First-principles data

At the r2SCAN+SOC level, a neutral Mo-on-Zr antisite (site 2 of 2) in Zr3Nb2MoN6 (P-6m2) (48-atom cell) shows a DOS near E_F (about ±0.4 eV) of 0.397 states/eV per atom.
At the GGA-PBEsol level, a (010)-oriented Bi3SbTe6 surface (P21/m) (slab thickness = 4.3 Å) shows an average nearest-neighbour interatomic distance of 2.853 angstrom, an extent of the slab's atomic coordinates along the surface normal of 3.767 angstrom and a minimum nearest-neighbour distance of 2.809 angstrom.
According to r²SCAN, arsenic incorporated on the palladium sublattice in FeSi-type PdAl (1 in every 16 substituted) has a lattice parameter a of 4.889 angstrom, a mean distance between the dopant and its 13 nearest neighbours of 2.860 angstrom and a change in average atomic volume of 1.538 %.
At the HSE level, a (100)-oriented Ni7GaP2 surface (I4/mmm) (slab thickness = 5.4 Å) shows a computed energy band gap of 0.00 eV.
At the SevenNet-0 (machine-learned potential) level, a neutral lanthanum vacancy (next to 2 As and 4 Se) in La8As3Se5 (R-3m) (pure-element reservoirs, 32-atom supercell) shows a ΔE_f of 2.46 eV.
At the HSE level, Pd5PtCu4 (P2/m) shows an E_f of -0.08 eV atom⁻¹.
According to r2SCAN-L, RuPt (P4/mmm) has an E_f of 0.08 eV atom⁻¹.
At the GGA-PBEsol level, La4NP2Bi (Cmcm) (remark: doubtful: it relaxed to a cell whose proportions differ from the given one's by over 8%) shows a DOS near E_F (about ±0.4 eV) of 0.247 states/eV per atom.
At the SCAN+rVV10 level, Hf6ZrCN6 (Cm) shows a DOS near E_F (about ±0.4 eV) of 0.265 states/eV per atom.
According to HSE, a neutral zirconium vacancy (site 2 of 2) in Zr3Cr2N5 (C2/m) (simulation box of 30 atoms) has a DOS near E_F (about ±0.4 eV) of 0.136 states/eV per atom, a spin polarization ratio near the Fermi energy of -42.46 %, a net spin magnetic moment per cell of 14.8 μ_B and a highest spin magnetic moment among all atomic sites of 2.554 μ_B.
According to TPSS, gallium incorporated on the nickel sublattice in H2NiC2N4 (Pnnm) (1 in every 4 substituted) has a net spin magnetic moment per cell of 5 μ_B and a highest spin magnetic moment among all atomic sites of 1.407 μ_B.
At the HSE level, Pt4Mg5Ga (C2/m) shows an E_f of -0.79 eV atom⁻¹.
According to GGA-PBEsol, Cu substituting for Zn (site 3 of 3) in Ag2CdZn3Ga2S8 (P1) (1 in 6) has a lattice parameter a of 6.378 angstrom, a cell parameter along the b axis of 6.616 angstrom, a length of lattice vector c of 7.791 angstrom, a mean distance between the dopant and its 4 nearest neighbours of 2.256 angstrom and a change in average atomic volume of -0.817 %.
According to GGA-PBEsol, Ge substituting for Al in AgCd2AlS4 (I-42m) (1 in 4) has a substitution energy E_sub of 2.72 eV.
At the PBEsol+DMFT level, a neutral O vacancy (next to 2 Fe and 1 Sc) in ScBiFe2O6 (Amm2) (30-atom cell) (remark: not the ground state) shows a max. long-lived d moment (PM state) of 4.681 μ_B and a max. instantaneous d moment of 4.711 μ_B.
At the LDA level, ZrSnS4 (P21/m) shows a m_h* (harmonic average over directions) of 0.475 m0.
According to GGA-PBEsol, a neutral Ni-on-Cu antisite (site 2 of 2) in Ti2IrNiCu2Al2 (P-4m2) (32-atom cell, from the pure elements) has a ΔE_f of -0.49 eV.
According to vdW-DF3-opt2, Bi substituting for Al in double perovskite Sr2AlTaO6 (Fm-3m) (1 in 4) (remark: doubtful: it includes the strain energy of another functional's geometry) has a substitution energy E_sub of 8.05 eV.
According to GGA-PBEsol, a neutral aluminum vacancy (4-fold site) in SrMgAl3 (I-4m2) (simulation box of 45 atoms) has a DOS near E_F (about ±0.4 eV) of 0.365 states/eV per atom.
At the r²SCAN level, As substituting for Pd in MnP-type PdSi (Pnma) (1 in 16) shows a DOS near E_F (about ±0.4 eV) of 0.302 states/eV per atom.
According to GGA-PBEsol, CrCo5Al4 (P4/mmm) has a DOS near E_F (about ±0.2 eV) of 0.594 states/eV per atom, a spin polarization ratio near the Fermi energy of 64.14 %, a G_VRH of 103.6 GPa, an E_VRH of 265.4 GPa, an elastic stiffness constant C11 of 298.8 GPa and an elastic stiffness constant C12 of 131.9 GPa.
At the HSE06+D3 level, GaSF (Pnnm) shows a computed energy band gap of 4.62 eV.
According to optB86b-vdW, a sheet of Sb2SSeTe has a computed largest E_g near the Fermi energy of 0.570 eV and a computed ε(lowest unoccupied) − ε(highest occupied) of 0.570 eV.
According to rVV10, NbSn2S6 (R-3) has a DOS near E_F (about ±0.4 eV) of 0.322 states/eV per atom.